DFT results

| crystal | case | functional | remark | C_Q (e²qQ/h) of ¹⁷O [MHz] |
|---|---|---|---|---|
| a-InGaZnO4 (low density, 5.53 g/cc) | O atom (bonded to 3 In and 1 Zn; 3.10 Å from the defect) at an O vacancy holding two H (charge +2; as one H on metal and a hydroxyl; the missing O was bonded to 2 In, 1 Ga and 1 Zn; nearest metals Ga at 1.7 Å, Zn at 2.0 Å, In at 2.6 Å, In at 2.9 Å and Ga at 3.1 Å) | LAK on r²SCAN geometries | such values missed their lab check; a learned potential made the glass | -2.01 |